Within PBEsol, SnHfSi₂O₈ (I4̄m2) is found to have a C13 of 147.3 GPa, a C33 of 458.8 GPa, a C44 of 97.33 GPa, a Hill-averaged Poisson ratio of 0.300, a vL (polycrystal) of 7.457 km s⁻¹ and a transverse wave speed cT in a polycrystalline solid of 3.982 km s⁻¹.

Rb3Ag3Sb2 (R-3m) was studied in PBEsol, where its C13 equals 12.84 GPa, its C33 equals 36.75 GPa and its C44 equals 10.32 GPa.

ZrHf₂Pb₃O₉ (P3m1) was studied in PBEsol, where its C13 equals 86.47 GPa, its C33 equals 193.4 GPa, its C44 equals 50.31 GPa, its Hill-averaged Poisson ratio equals 0.307, its vL (polycrystal) equals 4.811 km s⁻¹ and its transverse wave speed cT in a polycrystalline solid equals 2.536 km s⁻¹.

Zn₂Ca₂O₂SeTe (P3m1) was studied in PBEsol, where its C13 equals 35.57 GPa, its C33 equals 84.25 GPa, its C44 equals 24.92 GPa, its Hill-averaged Poisson ratio equals 0.294, its vL (polycrystal) equals 4.560 km s⁻¹ and its transverse wave speed cT in a polycrystalline solid equals 2.461 km s⁻¹.

Within PBEsol, GaInB₂N₄ (I4̄2m) is found to have a C13 of 167.5 GPa, a C33 of 446.6 GPa, a C44 of 157.7 GPa, a Hill-averaged Poisson ratio of 0.255, a Vickers hardness (empirical model) of 21.13 GPa and a vL (polycrystal) of 8.453 km s⁻¹.

Within PBEsol, AgZr2Al (P4/mmm) is found to have a C13 of 95.53 GPa, a C33 of 169.5 GPa, a C44 of 83.49 GPa, a Hill-averaged Poisson ratio of 0.308, a vL (polycrystal) of 5.080 km s⁻¹ and a transverse wave speed cT in a polycrystalline solid of 2.675 km s⁻¹.

CaCsP (P4/nmm) was studied in optB88-vdW, where its C13 equals 17.71 GPa, its C33 equals 40.25 GPa, its C44 equals 8.69 GPa, its Hill-averaged Poisson ratio equals 0.281, its vL (polycrystal) equals 3.680 km s⁻¹ and its transverse wave speed cT in a polycrystalline solid equals 2.030 km s⁻¹.

Within PBEsol, In₂Sc₃YN₆ (P3m1) is found to have a C13 of 98.20 GPa, a C33 of 374.9 GPa, a C44 of 111.1 GPa, a Hill-averaged Poisson ratio of 0.235, a vL (polycrystal) of 7.640 km s⁻¹ and a transverse wave speed cT in a polycrystalline solid of 4.495 km s⁻¹.

Within PBEsol, Rb₂TeCl₄I₂ (I4/m) is found to have a C13 of 6.75 GPa, a C33 of 14.68 GPa, a C44 of 4.86 GPa, a Hill-averaged Poisson ratio of 0.289, a vL (polycrystal) of 1.975 km s⁻¹ and a transverse wave speed cT in a polycrystalline solid of 1.076 km s⁻¹.

Within HSE06, Mo2IrRh (P4/mmm) is found to have a C13 of 208.1 GPa, a C33 of 584.5 GPa, a C44 of 226.4 GPa, a Hill-averaged Poisson ratio of 0.256, a vL (polycrystal) of 6.452 km s⁻¹ and a transverse wave speed cT in a polycrystalline solid of 3.695 km s⁻¹.

LaH₂I (R3̄m) was studied in rVV10, where its C13 equals 11.03 GPa, its C33 equals 46.65 GPa, its C44 equals 10.32 GPa and its Hill-averaged Poisson ratio equals 0.255.

Within PBEsol, Ag₈Mo (I4/mmm) is found to have a C13 of 106.7 GPa, a C33 of 122.3 GPa, a C44 of 54.45 GPa, a maximum local spin moment of 2.266 μ_B, a Hill-averaged Poisson ratio of 0.379 and a vL (polycrystal) of 3.832 km s⁻¹.